DFT results

Formula	Symmetry	System	Functional	Substitution energy E<sub>sub</sub> [eV]
Y<sub>2</sub>CoAgBi<sub>2</sub>	R3m	Y-site Hf (next to 1 Co), 1 of 8 replaced	PET-OMAD-S (machine-learned potential)	1.44